DFT results

Compound, Symmetry, System, Functional, Remark, Result
rhombohedral BiAlO3, R3c, "Ti substituting for Al, 1 in 8", DFT (PBE), "doubtful: the moment doesn't fit the electron count, so bands are partly filled on this k-mesh", total spin magnetic moment of the cell 0.778 μB; maximum site-projected spin moment 0.568 μB
HfS2, I-42d, "Al substituting for Hf, 10% Al", DFT (r2SCAN), -, total spin magnetic moment of the cell 0.999 μB; maximum site-projected spin moment 0.120 μB
Sb2 Se2 Te1, -, "Bi substitutional on Te in a sheet, 1 of 7 replaced", DFT (PBE), doubtful, total spin magnetic moment of the cell 0.479 μB; maximum site-projected spin moment 0.050 μB
Cu2O, Pn-3m, "F substituting for O, 12.5% F", DFT (PBE), doubtful, total spin magnetic moment of the cell 0.171 μB; maximum site-projected spin moment 0.008 μB
As1 Li1 Mn1, "P4/nmm, No. 129", "Zn substitutional on Li, 1 of 8 replaced", RPBE, -, total spin magnetic moment of the cell 0.001 μB; maximum site-projected spin moment 3.507 μB
In1 N2 Sc1, "R-3m, No. 166", "neutral vacancy on the In sublattice, supercell of 28 atoms", DFT (LDA), doubtful, total spin magnetic moment of the cell 0.291 μB; maximum site-projected spin moment 0.051 μB
Mo2 S3 Se5 W2, "P3m1, No. 156", "Sc substitutional on W (next to 6 Se), 1 of 6 replaced", revPBE, doubtful, total spin magnetic moment of the cell 0.311 μB; maximum site-projected spin moment 0.083 μB
ilmenite-type NaNbO3, -, "neutral Nb-on-Na antisite defect, supercell of 40 atoms", DFT (PBEsol), -, total spin magnetic moment of the cell 2 μB
C1 N1 Nb1 Ti1, "P-6m2, No. 187", "Mn substitutional on Ti (next to 5 N), 16.7% Mn doping", hybrid DFT (HSE06), doubtful, total spin magnetic moment of the cell 4.529 μB
WMo3S3Te5, P1, "F substituting for S (site 3 of 3), 1 in 6", r2SCAN+rVV10, -, total spin magnetic moment of the cell 1 μB; maximum site-projected spin moment 0.666 μB
rutile CoF2, -, "Cu substitutional on Co, 1 of 8 replaced", DFT (PBE), "doubtful: the moment doesn't fit the electron count, so bands are partly filled on this k-mesh", total spin magnetic moment of the cell 2.492 μB; maximum site-projected spin moment 2.631 μB
Al1 Ga4 In1 N6, "Cm, No. 8", "neutral vacancy on the Ga sublattice (site 3 of 4), supercell of 36 atoms", DFT (LDA), "doubtful: the moment doesn't fit the electron count, so bands are partly filled on this k-mesh", total spin magnetic moment of the cell 2.739 μB; maximum site-projected spin moment 0.403 μB